Computed values

* m-Hf0.5Zr0.5O2 (space group P21/c) with substitutional La at 6.25% of cation sites and H at 3.12% of anion sites, zero pressure, one Hf15Zr15La2O62H2 SQS: r²SCAN+rVV10 (remark: not checked against measurements) Hill average of the bulk modulus, K_H 165 GPa, Hill average of the shear modulus, μ_H 90 GPa
* polar orthorhombic ZrO2 (space group 29) with cation-site Eu at 6.25% and compensating O vacancies on 1.56% of the O sublattice, zero pressure, one Zr30Eu2O63 SQS: DFT (r2SCAN) (remark: not checked against measurements) Hill average of the bulk modulus, K_H 205 GPa, Hill average of the shear modulus, μ_H 95 GPa
* Al,P-codoped polar orthorhombic HfO2 (Pca2₁) with 3.12% Al and 3.12% P on the cation sites, zero pressure, one Hf30AlPO64 SQS: DFT (r2SCAN) (remark: not checked against measurements; a more distorted form of the stress-free polar phase is lower) Hill average of the bulk modulus, K_H 187 GPa, Hill average of the shear modulus, μ_H 96 GPa
* Sc,Mo-codoped polar orthorhombic HfO2 (Pca2₁) with 12.5% Sc and 6.25% Mo on the cation sites, zero pressure, one Hf26Sc4Mo2O64 SQS: DFT-PBEsol (remark: not checked against measurements) Hill average of the bulk modulus, K_H 189 GPa, Hill average of the shear modulus, μ_H 100 GPa
* polar orthorhombic (Pca21) Hf0.5Zr0.5O2 with Al on 12.5% of the cation sites and Mo on 6.25% of the cation sites, stress-free, one quasi-random Hf13Zr13Al4Mo2O64 cell: DFT (LDA) (remark: not checked against measurements; uncertain, as one strain is very soft) Hill average of the bulk modulus, K_H 161 GPa, Hill average of the shear modulus, μ_H 83 GPa
* Mg,W-codoped polar orthorhombic HfO2 (Pca2₁) with 3.12% Mg and 3.12% W on the cation sites, zero pressure, one Hf30MgWO64 SQS: hybrid DFT (HSE06) (remark: not checked against measurements) Hill average of the bulk modulus, K_H 201 GPa, Hill average of the shear modulus, μ_H 112 GPa
* La/P co-doped tetragonal Hf0.5Zr0.5O2 (P42/nmc) with 3.12% La and 3.12% P on the cation sites, zero pressure, one Hf15Zr15LaPO64 SQS: r²SCAN+rVV10 (remark: not checked against measurements; the tetragonal cell is distorted, and is tetragonal only on average) Hill average of the bulk modulus, K_H 142 GPa, Hill average of the shear modulus, μ_H 39 GPa
* polar orthorhombic (Pca21) Hf0.5Zr0.5O2 with Al on 6.25% of the cation sites and P on 6.25% of the cation sites, stress-free, one quasi-random Hf14Zr14Al2P2O64 cell: DFT (r2SCAN) (remark: not checked against measurements; uncertain, as one strain is very soft) Hill average of the bulk modulus, K_H 160 GPa, Hill average of the shear modulus, μ_H 77 GPa
* Sc,Mo-codoped polar orthorhombic ZrO2 (Pca2₁) with 12.5% Sc and 6.25% Mo on the cation sites, zero pressure, one Zr26Sc4Mo2O64 SQS: r²SCAN+rVV10 (remark: not checked against measurements; uncertain, as one strain is very soft) Hill average of the bulk modulus, K_H 179 GPa, Hill average of the shear modulus, μ_H 97 GPa
* polar orthorhombic HfO2 (space group 29) with cation-site K at 6.25% and compensating O vacancies on 4.69% of the O sublattice, zero pressure, one Hf30K2O61 SQS: DFT-PBEsol (remark: not checked against measurements; the polar phase is strongly distorted) Hill average of the bulk modulus, K_H 183 GPa, Hill average of the shear modulus, μ_H 86 GPa
* Y,W-codoped polar orthorhombic Hf0.5Zr0.5O2 (Pca2₁) with 6.25% Y and 3.12% W on the cation sites, zero pressure, one Zr15Hf14Y2WO64 SQS: DFT-PBEsol (remark: not checked against measurements) Hill average of the bulk modulus, K_H 204 GPa, Hill average of the shear modulus, μ_H 103 GPa
* Al,W-codoped polar orthorhombic HfO2 (Pca2₁) with 6.25% Al and 3.12% W on the cation sites, zero pressure, one Hf29Al2WO64 SQS: DFT (r2SCAN) (remark: not checked against measurements; uncertain, as one strain is very soft) Hill average of the bulk modulus, K_H 163 GPa, Hill average of the shear modulus, μ_H 100 GPa
* polar orthorhombic (Pca21) ZrO2 with Sr on 3.12% of the cation sites, compensating vacancies on 1.56% of the O sites and uncompensated vacancies on 1.56% of the O sites, stress-free, one quasi-random Zr31SrO62 cell: DFT-PBEsol (remark: not checked against measurements) Hill average of the bulk modulus, K_H 196 GPa, Hill average of the shear modulus, μ_H 94 GPa
* Al,W-codoped polar orthorhombic HfO2 (Pca2₁) with 12.5% Al and 6.25% W on the cation sites, zero pressure, one Hf26Al4W2O64 SQS: r²SCAN+rVV10 (remark: not checked against measurements) Hill average of the bulk modulus, K_H 155 GPa, Hill average of the shear modulus, μ_H 86 GPa
* Si,Ti-codoped polar orthorhombic HfO2 (Pca2₁) with 6.25% Si and 6.25% Ti on the cation sites, zero pressure, one Hf28Si2Ti2O64 SQS: r²SCAN+rVV10 (remark: not checked against measurements; the polar phase is strongly distorted; uncertain, as one strain is very soft) Hill average of the bulk modulus, K_H 168 GPa, Hill average of the shear modulus, μ_H 72 GPa
* monoclinic (P21/c) ZrO2 with La on 3.12% and Sc on 3.12% of cation sites and compensating vacancies on 1.56% of O sites, zero pressure, one Zr30LaScO63 SQS: r²SCAN+rVV10 (remark: not checked against measurements) Hill average of the bulk modulus, K_H 162 GPa, Hill average of the shear modulus, μ_H 88 GPa
* Ti-substituted Pca2₁ Hf0.75Zr0.25O2, 3.12% of cation sites, zero pressure, one Hf23Zr8TiO64 SQS: DFT (r2SCAN) (remark: not checked against measurements) Hill average of the bulk modulus, K_H 204 GPa, Hill average of the shear modulus, μ_H 112 GPa
* La,Mo-codoped polar orthorhombic HfO2 (Pca2₁) with 12.5% La and 6.25% Mo on the cation sites, zero pressure, one Hf26La4Mo2O64 SQS: DFT (LDA) (remark: not checked against measurements; uncertain, as one strain is very soft) Hill average of the bulk modulus, K_H 199 GPa, Hill average of the shear modulus, μ_H 89 GPa
* Sr,Nb-codoped polar orthorhombic ZrO2 (Pca2₁) with 6.25% Sr and 12.5% Nb on the cation sites, zero pressure, one Zr26Nb4Sr2O64 SQS: hybrid DFT (HSE06) (remark: not checked against measurements) Hill average of the bulk modulus, K_H 159 GPa, Hill average of the shear modulus, μ_H 85 GPa
* (Mg, Nb) co-doped monoclinic HfO2 (P21/c) with 6.25% Mg and 12.5% Nb on the cation sites, zero pressure, one Hf26Nb4Mg2O64 SQS: r²SCAN+rVV10 (remark: not checked against measurements) Hill average of the bulk modulus, K_H 183 GPa, Hill average of the shear modulus, μ_H 99 GPa
* tetragonal (P42/nmc) Hf0.5Zr0.5O2 co-doped with Ga on 3.12% and Sc on 3.12% of the cation sites, with compensating vacancies on 1.56% of the O sites, zero pressure, one Hf15Zr15GaScO63 SQS: r²SCAN+rVV10 (remark: not checked against measurements; the tetragonal cell is distorted, and is tetragonal only on average) Hill average of the bulk modulus, K_H 188 GPa, Hill average of the shear modulus, μ_H 56 GPa
* Ga,P-codoped polar orthorhombic Hf0.5Zr0.5O2 (Pca2₁) with 6.25% Ga and 6.25% P on the cation sites, zero pressure, one Hf14Zr14Ga2P2O64 SQS: DFT (LDA) (remark: not checked against measurements) Hill average of the bulk modulus, K_H 199 GPa, Hill average of the shear modulus, μ_H 88 GPa
* polar orthorhombic ZrO2 (space group Pca2_1) with 6.25% of the cations replaced by La and 3.12% of the anions replaced by Cl, zero pressure, one Zr30La2O62Cl2 SQS: hybrid DFT (HSE06) (remark: not checked against measurements) Hill average of the bulk modulus, K_H 178 GPa, Hill average of the shear modulus, μ_H 95 GPa
* tetragonal (P42/nmc) ZrO2 with Tm on 6.25% of the cation sites and compensating vacancies on 1.56% of the O sites, stress-free, one quasi-random Zr30Tm2O63 cell: r²SCAN+rVV10 (remark: not checked against measurements) Hill average of the bulk modulus, K_H 194 GPa, Hill average of the shear modulus, μ_H 78 GPa